Calculated properties

Crystal, Space group, Case, Method, Remark, Result
VHf2AlO8, #82, -, PBE0, -, calculated widest gap near the Fermi level 3.813 eV; calculated gap between filled and empty levels 3.813 eV
RbAsF6, R-3, "(11-20) surface, 11.7 Å film", HSE03, -, ionization potential 11.0 eV
laitakarite (Bi4Se3), #166, -, rVV10, -, calculated gap between filled and empty levels 0.000 eV
α-Pt2Si, -, "(100) surface, 3.9 Å thin film", PBE, doubtful: it includes the strain energy of another functional's geometry, surface energy 1.6 J/m²
Al2Ti2NiCoRh2, #65, -, PBEsol, -, mean distance from Ti to its 8 nearest neighbours 2.573 Å
GaInNAs, #160, "(11-20) surface, 5.6 Å thin film", PBE+D3(BJ), doubtful: it includes the strain energy of another functional's geometry, surface energy 0.4 J/m²
CuIr, #187, "(11-20) surface, 8.0 Å thin film", PBE, -, work function 4.6 eV
In3GaPAs3, #38, "neutral missing As atom (next to 2 Ga and 2 In), supercell size: 32 atoms", PBE, -, mean outward shift of the defect site's first shell of neighbours -0.040 Å; largest shift of a host atom 0.530 Å
YSc2GaN4, R3m, -, PBEsol0, -, calculated widest gap near the Fermi level 2.174 eV; calculated gap between filled and empty levels 2.174 eV
rock-salt PbTe, #225, "neutral missing Te atom, 32-atom supercell, Pb-rich conditions", PBEsol, -, defect formation energy 1.4 eV
Sn3ZrHf2N8, #12, -, PBEsol, -, density 8.224 g/cm³; mean distance to the nearest neighbour 2.116 Å; lattice constant a 11.04 Å; lattice constant b 6.407 Å; lattice constant c 6.379 Å; β of the conventional cell 124.9 °
ZnCoAsBr, #160, "(11-20) surface, 7.0 Å thin film", RPBE, doubtful, density of states within about 0.2 eV of the Fermi level 0.466 states/eV per atom
Sn2Pb3SSe4, #160, -, MACE-MPA-0 (machine-learned potential), -, elastic constant C44 31.36 GPa; Poisson's ratio (Hill average) 0.303; longitudinal speed of sound in a polycrystal 3.229 km/s; transverse speed of sound in a polycrystal 1.717 km/s; elastic Debye temperature 186.7 K
NiPd, #166, -, PBE, "doubtful: the k-mesh, or the interpolation on it, may be too coarse", largest spin moment on one atom 0.803 μB
MgCuFeMo, #99, "(110) surface, 3.7 Å thin film", RPBE, -, density of states within about 0.2 eV of the Fermi level 0.625 states/eV per atom; spin polarisation near the Fermi level -23.84 %; largest spin moment on one atom 2.582 μB
Li3Na5O4, #215, -, PBEsol+D3(BJ), -, calculated band gap 2.9 eV